SevenNet-0 (machine-learned potential) predicts that the CeNi<sub>2</sub>Ge<sub>2</sub> (100) surface in I4/mmm (8.2 Å thin film) has a surface energy of 0.98 J m-2.
MACE-MPA-0 (machine-learned potential) gives the LaScTe (100) surface in P4/nmm (6.7 Å thin film) a surface energy of 0.73 J m-2.